Simulation summary

| Compound | Symmetry | Case | Method | Remark | Result | observed |
|---|---|---|---|---|---|---|
| Pb2AlNbO6 | No. 123 | neutral vacant O site (VO) (next to 1 Al and 1 Nb), 30-atom supercell, elemental reference states | PBEsol | - | E_f 5.20 eV | - |
| hexagonal close-packed zirconium | - | (11-20) surface plane, 9.6 Å thick | PBEsol | - | surface energy per unit area 1.84 J/m^2 | Zr (α (hcp), P63/mmc): mean surface energy 1.9 J/m² |
| SnSi3C2Ge2 | No. 160 | neutral vacant Ge site (VGe) (3-fold site), 32-atom supercell, elemental reference states | MACE-MPA-0 (machine-learned potential) | - | E_f 0.75 eV | - |
| NaNbS2 | No. 194 | (10-10) surface plane, 5.9 Å thick | PBE | - | computed band gap 0.21 eV | - |
| ilmenite-type LiNbO3 | R-3 | - | PBEsol | - | total (electronic + ionic) dielectric constant 21.9 | LiNbO3 (R3c): static permittivity 28 (single crystal, 298 K, component along modulating field) |
| SnSi3C4 | No. 160 | (11-20) surface plane, 4.8 Å thick | PBE | - | vacuum work function 4.95 eV | - |
| Ga3In2Sb5 | R3m | (11-20) surface, 4.4 Å film | SevenNet-0 (machine-learned potential) | - | surface energy per unit area 0.27 J/m^2 | - |
| tungsten ditelluride | No. 160 | - | rev-vdW-DF2 | - | harmonic average of the effective mass of holes over crystal directions 1.329 m_0 | - |
| platinum digermanide | No. 58 | (0 0 1) surface plane, 5.8 Å thick | LDA | doubtful: it includes the strain energy of another functional's geometry | surface energy per unit area 1.28 J/m^2 | - |
| Ti5CN4 | No. 87 | substitutional Mo on the Ti site (MoTi) (next to 2 C and 4 N), site fraction 1/15 | PBE | - | cell parameter a 6.752 Å; c-axis length 4.267 Å; mean distance between the dopant and its 6 nearest neighbours 2.179 Å; lattice volume change on a per-atom basis 0.248 % | - |
| AgCuAl2 | No. 187 | (11-20) surface plane, 4.3 Å thick | EAM (force field) | - | surface energy per unit area 1.32 J/m^2 | - |
| zinc-blende CdS | F-43m | (110) surface, 12.6 Å film | rSCAN | - | valence band maximum below the vacuum level 6.33 eV | CdS (phase not stated): ionisation energy 6.7 eV (single crystal, (110) face, 1x1 surface) |
| Sn2SSe | - | sheet | PBEsol | - | electron affinity (EA) 3.38 eV | - |
| In4GaAlN6 | No. 8 | - | MACE-MPA-0 (machine-learned potential) | - | atomic volume 14.2 Å^3/atom | - |
| Al4SbAs3 | No. 215 | - | r2SCAN | - | CBM effective mass 0.20 m_0 | - |
| FeCoO4 | P2/m | sheet, 1 layer | PBE+D3(BJ) | - | vacuum work function 7.51 eV | - |